Simulation summary

Calculations on Co3O4 [Cmmm] with r²SCAN+U yield a calculated density of 5.81 g/cm³, an energy relative to competing phases of 163 meV atom⁻¹ and a density of states at the Fermi energy of 0.20 per eV per atom. In experiments on Co3O4 (spinel, Fd-3m), the density is 6.07 g/cm³.
With r²SCAN+rVV10, we obtain for Sr2SnI6 [P-3m1] a calculated density of 4.46 g/cm³, an energy relative to competing phases of 15 meV atom⁻¹ and an energy of cohesion of 3.24 eV/atom.
Calculations on Lu5Pt3B [P6_3/mcm] with DFT (r2SCAN) yield a calculated density of 13.42 g/cm³, an energy relative to competing phases of 175 meV atom⁻¹, an energy of cohesion of 5.93 eV/atom and a density of states at the Fermi energy of 0.73 per eV per atom.
Calculations on Cu2OCl2 [Fddd] with DFT (r2SCAN) yield a calculated density of 4.03 g/cm³, an energy relative to competing phases of 3 meV atom⁻¹ and an energy of cohesion of 3.40 eV/atom. Measurements on Cu2OCl2 (Fddd) find a density of 4080 kg/m³, or 4.08 g/cm³.
Calculations on Gd2Pd2Pb [P4/mbm] with DFT (PBE) yield a calculated density of 10.42 g/cm³, an energy relative to competing phases of -45 meV atom⁻¹, an energy of cohesion of 4.37 eV/atom and a density of states at the Fermi energy of 0.61 per eV per atom.
Calculations on CsLi2Au2 [I4/mmm] with DFT (PBE) yield a calculated density of 6.48 g/cm³, an energy relative to competing phases of 119 meV atom⁻¹, an energy of cohesion of 2.32 eV/atom and a density of states at the Fermi energy of 0.59 per eV per atom.
With DFT (r2SCAN), we obtain for Sr2CmTaO6 [P21/c] a calculated density of 7.94 g/cm³, an energy relative to competing phases of -14 meV atom⁻¹ and an energy of cohesion of 6.58 eV/atom.
Calculations on UZr2O6 [P4_2/nmc] with DFT (r2SCAN) yield a calculated density of 8.06 g/cm³, an energy relative to competing phases of 84 meV atom⁻¹, an energy of cohesion of 7.40 eV/atom and a density of states at the Fermi energy of 0.14 per eV per atom.
Calculations on Ta3FeC3 [P4/nmm] with DFT (r2SCAN) yield a calculated density of 13.31 g/cm³, an energy relative to competing phases of 11 meV atom⁻¹, an energy of cohesion of 7.92 eV/atom and a density of states at the Fermi energy of 0.27 per eV per atom.
With hybrid DFT (HSE06), we obtain for Ruddlesden-Popper Sr2HfO4 [I4/mmm] a calculated density of 6.51 g/cm³.
With DFT (r2SCAN), we obtain for WCoSi [Cmcm] a calculated density of 12.52 g/cm³, an energy relative to competing phases of -37 meV atom⁻¹, an energy of cohesion of 6.14 eV/atom and a density of states at the Fermi energy of 0.58 per eV per atom.
Calculations on CrNiSb2 [P-3m1] with DFT (r2SCAN) yield a calculated density of 7.65 g/cm³, an energy relative to competing phases of 44 meV atom⁻¹, an energy of cohesion of 3.46 eV/atom and a density of states at the Fermi energy of 0.45 per eV per atom.
Calculations on Rb(HF)F·H2O [Cc] with r²SCAN+rVV10 yield a calculated density of 2.93 g/cm³ and an energy of cohesion of 3.62 eV/atom.
With r²SCAN+rVV10, we obtain for Zr2MnN [Cmcm] a calculated density of 6.56 g/cm³, an energy relative to competing phases of 86 meV atom⁻¹, an energy of cohesion of 6.08 eV/atom and a density of states at the Fermi energy of 0.44 per eV per atom.
With DFT (r2SCAN), we obtain for alpha-WB [I41/amd] a calculated density of 15.63 g/cm³, an energy of cohesion of 7.46 eV/atom and a density of states at the Fermi energy of 0.28 per eV per atom. Experimentally, WB (I41/amd) has a density of 15.2 g/cm³ (298 K) and a cohesive energy of 7.73 eV per atom (tetragonal, atomization energy from thermochemical data at 298 K).
Calculations on GaPO4 [P1] with DFT (r2SCAN) yield a calculated density of 2.73 g/cm³ and an energy of cohesion of 5.22 eV/atom. Experimentally, GaPO4 (trigonal, P3121) has a density of 3.567 g/cm³.